Calculated properties

When orthorhombic SrEr2S4 [#62] is calculated with r2SCAN shifted to the HSE06 gap, the refractive index at 589 nm for light polarized along a is 2.41, the b-axis refractive index at 589 nm is 2.47 and the refractive index n in the crystallographic c direction at λ = 589 nm is 2.46.

We ran r2SCAN+rVV10 shifted to the HSE06 gap on orthorhombic C5H6AgN3O2 [#43] and found that its refractive index at 589 nm for light polarized along a is 1.97, its b-axis refractive index at 589 nm is 1.89 and its refractive index n in the crystallographic c direction at λ = 589 nm is 1.67.

We ran r2SCAN shifted to the HSE06 gap + SOC on hexagonal SrBi4Si3O13 [#173] and found that its n_o(589 nm) is 2.16 and its refractive index n in the crystallographic c direction at λ = 589 nm is 2.09.

We ran r2SCAN+rVV10 shifted to the HSE06 gap on trigonal CsYPuI6 [#149] and found that its n_o(589 nm) is 2.50 and its refractive index n in the crystallographic c direction at λ = 589 nm is 1.96.

We ran r2SCAN shifted to the HSE06 gap on monoclinic SrI2·2H2O [#15] and found that its principal refractive index at 589 nm (axis nearly normal to the ab plane) is 1.93, its RI at 589 nm (vibration direction 8° from a) is 1.96 and its b-axis refractive index at 589 nm is 1.97.

When orthorhombic Na2MnCl5 [#63] is calculated with r2SCAN+U+rVV10 shifted to the HSE06 gap, the refractive index at 589 nm for light polarized along a is 1.67, the b-axis refractive index at 589 nm is 1.93 and the refractive index n in the crystallographic c direction at λ = 589 nm is 2.02.

When rhombohedral PdCrF6 [#148] is calculated with r2SCAN+U shifted to the HSE06 gap, the n_o(589 nm) is 2.15 and the refractive index n in the crystallographic c direction at λ = 589 nm is 2.24.

We ran r2SCAN shifted to the HSE06 gap on monoclinic KB21H18 [#5] and found that its RI at 589 nm (vibration direction 12° from a) is 1.86, its b-axis refractive index at 589 nm is 1.86 and its refractive index (589 nm, 17° from c) is 1.99.

We ran r2SCAN+rVV10 shifted to the HSE06 gap on CsLiIn2Cl8 [R-3] and found that its n_o(589 nm) is 1.78 and its refractive index n in the crystallographic c direction at λ = 589 nm is 1.75.

We ran r2SCAN+U shifted to the HSE06 gap on monoclinic Li2Mn3GeO8 [#12] and found that its RI at 589 nm (vibration direction 44° from a) is 2.17, its 589 nm refractive index along an indicatrix axis inclined at 36° to b is 2.26 and its refractive index (589 nm, 37° from c) is 2.34.

When tetragonal CrSnMoO6 [#102] is calculated with r2SCAN+U shifted to the HSE06 gap, the n_o(589 nm) is 2.57 and the refractive index n in the crystallographic c direction at λ = 589 nm is 2.84.

We ran r2SCAN shifted to the HSE06 gap on InP3O9 [Cc] and found that its b-axis refractive index at 589 nm is 1.59, its refractive index (589 nm, 56° from c) is 1.59 and its RI at 589 nm (vibration direction 18° from a) is 1.60.

When orthorhombic NaHgReO4 [#63] is calculated with r2SCAN+rVV10 shifted to the HSE06 gap, the refractive index at 589 nm for light polarized along a is 2.02, the b-axis refractive index at 589 nm is 2.09 and the refractive index n in the crystallographic c direction at λ = 589 nm is 2.03.

When rhombohedral TlIn2UI6 [#146] is calculated with r2SCAN+U shifted to the HSE06 gap, the n_o(589 nm) is 2.31 and the refractive index n in the crystallographic c direction at λ = 589 nm is 2.26.

When tetragonal K3PaS8 [#121] is calculated with r2SCAN+rVV10 shifted to the HSE06 gap, the n_o(589 nm) is 2.23 and the refractive index n in the crystallographic c direction at λ = 589 nm is 2.48.

We ran r2SCAN+U shifted to the HSE06 gap on Mn3NbO8 [Cc] and found that its refractive index (589 nm, 21° from c) is 2.43, its RI at 589 nm (vibration direction 32° from a) is 2.59 and its 589 nm refractive index along an indicatrix axis inclined at 23° to b is 2.62.